- (0001) face of hexagonal-phase La2O3 after hydroxylation, with OH at an areal density of 10.0 nm⁻², surface O atom (bonded to 3 La, and to Al of the adsorbate; 0.7 Å below the adsorbate-free surface's top heavy atom) beside the adsorbed product of the step O-H* + AlMe2(OiPr) → O-AlMe(OiPr)* + CH4, coverage 0.83 per nm²: r²SCAN on r²SCAN+rVV10 geometries (remark: one of several forms of this termination; the surface is metastable, as it has a lower form; the product may have lower forms; a little less sure, as it converged slowly) Bader charge of O (with the core hole, counting its charge) -0.90 e
- gas-phase oxidative addition TaHCp2 + NH3 → TaH2(NH2)Cp2: transition-state theory with Eckart tunneling on PW6B95-D3(BJ)//ωB97X-D3(BJ) (remark: the same calculation in ωB97M-V missed its lab check on rates; needs a change of spin, so may be far slower; another path, which needs no crossing of spins, may set the rate; may be far slower at low pressure; strong spin-orbit coupling is left out) log10 of the rate constant in cm³ molecule⁻¹ s⁻¹ (100 °C, singlet path, high-pressure limit) -17.0, log10 of the rate constant in cm³ molecule⁻¹ s⁻¹ (200 °C, singlet path, high-pressure limit) -16.4, log10 of the rate constant in cm³ molecule⁻¹ s⁻¹ (300 °C, singlet path, high-pressure limit) -15.9, log10 of the rate constant in cm³ molecule⁻¹ s⁻¹ (400 °C, singlet path, high-pressure limit) -15.6
- wurtzite ZnO in P63mc, N on O's site, neutral, 1 unpaired electron, 1e20 defects/cm³: r²SCAN + T-matrix and Boltzmann transport (remark: this method missed its lab check; leaves out scattering by the defect's spin or reorientation; the change in the bonds probably reaches beyond the atoms calculated) lattice thermal conductivity at 300 K (perpendicular to c) 40.4 W/(m K), lattice thermal conductivity at 300 K (along c) 44.8 W/(m K)
- reaction SiBr* + H* → HBr* + Si* on Si-terminated Mo5Si3(110): optB88-vdW//rev-vdW-DF2 (remark: not checked against measurements) reaction energy (each species adsorbed separately) 1.82 eV
- a-HfO2-coated a-SiO2, O atom (bonded to 1 O at 1.45 Å and 3 Hf at 2.19 to 2.27 Å; bonded to the added O; 3.0 Å into the amorphous HfO2 from the interface) at interstitial O (charge 0; 3.4 Å into the amorphous HfO2 from the interface) in a stack: HSE06 (remark: one small model of the interface) intrinsic-atomic-orbital (IAO) charge of O (ground state) -0.41 e
- amorphous mixed oxide of indium, gallium and zinc in the atomic proportions 10:1:1, O atom (bonded to 4 In at 2.12 to 2.26 Å), defect-free, quenched sample 7: r2SCAN (remark: such values missed their lab check; a learned potential made the glass) quadrupole coupling C_Q of ¹⁷O 1.80 MHz, field-gradient asymmetry η 0.30
- an extra V atom in amorphous Si3N4, charge +1, mean over cells' lowest sites: r2SCAN (remark: a learned potential made the glass; the guest binds to a flaw of the glass in some cells) Bader charge of V 1.40 e, net spin moment 2 μB
- polar orthorhombic (Pca21) ZrO2 with Sr on 6.25% of the cation sites and Ta on 12.5% of the cation sites, stress-free, one quasi-random Zr26Ta4Sr2O64 cell, uniform polarization reversal through the tetragonal structure: r²SCAN+rVV10 (remark: the tetragonal structure is distorted) volume per cation site (at the transition state) 34.28 Å³, calculated band gap (at the transition state) 4.1 eV
- hexagonal AlN in P6_3mc, #186, phosphorus on the nitrogen sublattice at a threading screw dislocation with b = [0001], Burgers vector [0001], line along [0001], lowest core structure found, one defect per 10.0 Å of line: r2SCAN distance from P to its nearest atom (at the core, charge 0) 2.42 Å, Löwdin charge of P (at the core, charge 0) -0.34 e, distance of its best site from the core's centre (charge 0) 1.7 Å, excess Voronoi volume of its best site in the clean core (charge 0) 24.5 %
- hydroxylated (001) surface of monoclinic ZrO2 with 7.5 bridging OH groups per nm², band of the skeletal bend at Mo bonded to Cl and five O (mixed with the antisymmetric Zr-O stretch of O bonded to Mo and two Zr; one mode per cell) at the reacting site after the step O-H* + MoO2Cl2 → O-MoO2Cl* + HCl, 1.1 nm² cell: r²SCAN+rVV10 (remark: such values missed their lab check in r2SCAN+rVV10; the product may have lower forms; less sure, as it couples to atoms that were held) harmonic wavenumber 605 cm-1
- amorphous mixed oxide of indium, gallium and zinc in the atomic proportions 2:1:3, Ga atom (bonded to 4 O; 3.38 Å from the defect) at an O vacancy (charge 0; the missing O was bonded to 2 In and 1 Zn; nearest metals In at 2.0 Å, Zn at 2.3 Å, In at 2.6 Å, Zn at 2.6 Å and In at 3.0 Å): r2SCAN (remark: such values missed their lab check; a learned potential made the glass; it may ionize in a larger cell) quadrupole coupling C_Q of ⁷¹Ga 18.8 MHz, field-gradient asymmetry η 0.59
- cubic Ga3AlP4 in P-43m, #215, Re at the Al position, an ordered alloy: HSE06 distance from the Re atom to its nearest neighbour, P (charge -1) 2.29 Å, displacement of the Re atom from the lattice site (charge -1) 0.11 Å
- gaseous SiH3(nPr), name: propylsilane: G0W0@ωB97X-D3(BJ)//ωB97X-D3(BJ) binding energy of occupied level 7 (counted from the highest, with levels of like energy grouped) 14.8 eV, binding energy of occupied level 8 (counted from the highest, with levels of like energy grouped) 16.1 eV, binding energy of occupied level 9 (counted from the highest, with levels of like energy grouped) 17.6 eV, binding energy of occupied level 10 (counted from the highest, with levels of like energy grouped) 19.8 eV
- bare tetragonal SrTiO3(001), TiO2-ended, ordered monolayer of the amine C10H6F17N (R-NH2 → RNH2*, R = 1H,1H,2H,2H-perfluorodecyl), 2.2 molecules per nm², 2 per cell: r²SCAN+rVV10 on rev-vdW-DF2 geometries (remark: not checked against measurements) reaction energy per molecule (from the uncoated surface and the gas, negative if favourable) -2.25 eV
- tetragonal CuAl2 in I4/mcm, #140, F-vacancy pair (F_i–V_Al): RPBE (remark: not checked against measurements) formation energy relative to that of F's most stable site (extreme Cu-rich limit, where a native defect costs no energy) 0.36 eV, formation energy relative to that of F's most stable site (extreme Al-rich limit, where a native defect costs no energy) 0.74 eV, formation energy relative to that of F's most stable site (chemical potentials midway between their two extremes) 0.55 eV
- Si3H8* → SiH3SiH2SiH2* + H* on Co/Si-terminated CoSi(100) with 3.4 preadsorbed CH2CHCH2 per nm², 1.17 nm² cell: r²SCAN+rVV10//rev-vdW-DF2 (remark: the same calculation in rev-vdW-DF2 missed its lab check on clean surfaces' barriers; the layer rearranges into a higher form than its reference, and a lower one may exist; the slab's lower magnetic state isn't used) reverse activation barrier from the separately adsorbed products 0.14 eV, energy of the transition state relative to the gas-phase reactant -1.99 eV
- hexagonal Re in P6_3/mmc, #194, Be diffusion by exchange with a vacancy, on Re's site, paired with a vacancy of Re: r2SCAN (remark: not checked against measurements) migration barrier (in all three dimensions) 1.52 eV, top of the highest hop in which the guest moves (above the lowest guest-vacancy pair) 1.24 eV, solute-vacancy binding energy (positive if they attract) 0.13 eV
- the transition state of the gas-phase abstraction SiH2I2 + SiCl3 → SiH2I + SiCl3I, doublet path: ωB97X-D3(BJ) Si-I distance (breaking bond) 2.65 Å, Si-I Mayer bond order (breaking bond) 0.70, Si-I distance (forming bond) 2.62 Å, Si-I Mayer bond order (forming bond) 0.79
- amorphous mixed oxide of indium, gallium and zinc in the atomic proportions 1:1:4, O atom (neighbours Ga at 1.89 Å (which has 4 O), Zn at 1.97 Å (4 O), Zn at 2.06 Å (4 O), Zn at 2.08 Å (3 O); 2.61 Å from the defect) at an O vacancy holding one H (charge -1; as H on metal; the missing O was bonded to 2 Ga and 2 Zn; nearest metals Zn at 1.3 Å, Ga at 1.9 Å, Ga at 2.4 Å, Zn at 2.5 Å and Zn at 2.9 Å): LAK ΔSCF on r²SCAN geometries (remark: not checked against measurements; a learned potential made the glass; metals trap two of the electrons, and in HSE06 such forms are almost never as stable as charge +1; without the cell's charged background, about 0.2 eV higher per unit of positive charge) core-level O 1s binding-energy shift (relative to its element's mean in the defect-free film) 0.67 eV
- amorphous mixed oxide of indium, gallium and zinc in the atomic proportions 2:1:1, H atom (neighbours Ga at 1.63 Å (which has 3 O), In at 2.14 Å (5 O); nearest O at 2.59 and 2.60 Å) at an O vacancy holding one H (charge +1; as H on metal; the missing O was bonded to 1 In and 2 Ga; nearest metals Ga at 1.7 Å, Ga at 2.2 Å, In at 2.3 Å, In at 3.0 Å and Zn at 3.4 Å): LAK on r²SCAN geometries (remark: such values missed their lab check, which had only other elements; a learned potential made the glass) quadrupole coupling C_Q of ²H 0.076 MHz, field-gradient asymmetry η 0.17
- amorphous La2Si2O7, reaction La-O + NH3 → La-NH2 + H-O of one molecule with one La-O bond, at one 2.36 Å bond picked for a low transition state, with the attacked La bonded to 7 O, and the leaving O to 3 La at angles of 109° and 110° to the bond: r²SCAN on r²SCAN+rVV10 geometries (remark: not checked against measurements; a learned potential made the glass; other bonds change too; the search is unsure in glasses with a metal) energy of the molecule beside the bond before it reacts (relative to the free gas and the empty glass) 0.30 eV
- Se-site-doped 2H-WSe2 (P63/mmc) with an atomic ratio Sb/(Se + Sb) of 2.08% (6.7×10²⁰ cm⁻³), bulk layered crystal, periodic array of neutral dopants, at the undoped r2SCAN+rVV10 lattice: r²SCAN on r²SCAN+rVV10 geometries (remark: not checked against measurements) change from spin-orbit coupling in the Fermi level's depth in the band (undoped host with as many holes in rigid bands) -0.056 eV
- the second intermediate in the aqueous cleavage of the Si-Si bond of SiH(SiH3)2-SiH3 (a cluster model of silicon) by OH⁻, 2 further explicit waters, etchant at 1 mol/L, associative path; at this point: with the bond broken and a new group on the center: B3LYP-D4/C-PCM Si-Si distance (bond to the leaving group) 4.107 Å, Si-O distance (new bond) 1.668 Å, angle between the new bond and the bond to the leaving group 47 degrees
- HfO2:(Sc,V) in the polar Pca2₁ phase, on 3.12% and 3.12% of cation sites respectively, stress-free, one quasi-random Hf30ScVO64 cell, uniform polarization reversal with oxygen crossing the cation planes, through Pbcm: PBEsol (remark: the same calculation in r2SCAN+rVV10 missed its lab check; real films switch at far lower fields) intrinsic coercive field from the path's steepest slope (forward) 16.6 MV/cm, intrinsic coercive field from the path's steepest slope (backward) 16.5 MV/cm